Within RPBE//rev-vdW-DF2, loss of one Cl atom from adsorbed Al(C2H5)Cl to the surface, forming Al(C2H5)* and Cl*, on Al-terminated Al3Ta(110) (remark: no saddle was found on the path; the top lies below the separated reactants or products) is found to have a proposed-path barrier height above the adsorbed initial state of 0.31 eV.
Within rev-vdW-DF2, the reaction AlCpI2* → AlCpI* + I* on Al-terminated Al3Ti(110) (remark: this method missed its lab check; no saddle was found on the path; the top lies below the separated reactants or products) is found to have a proposed-path barrier height above the adsorbed initial state of 0.00 eV and a highest energy on the proposed pathway, relative to the vapor-phase reactant of -2.43 eV.
Within rev-vdW-DF2, bond scission in SiBrCH3* yielding SiCH3* + Br* on hexagonal MoSi2(10-11) terminated by Si atoms (remark: this method missed its lab check; the surface itself rearranges; no saddle, as the path falls straight to the products; the top lies below the separated reactants or products) is found to have a proposed-path barrier height above the adsorbed initial state of -0.01 eV.
BI3(a) → BI2(a) + I(a) on the Mo(111) facet was studied in RPBE//rev-vdW-DF2 (remark: no saddle was found on the path; a reactant or product has no intact minimum; further bonds break past the saddle; the top lies below the separated reactants or products), where its proposed-path barrier height above the adsorbed initial state equals -0.01 eV and its highest energy on the proposed pathway, relative to the vapor-phase reactant equals -0.93 eV.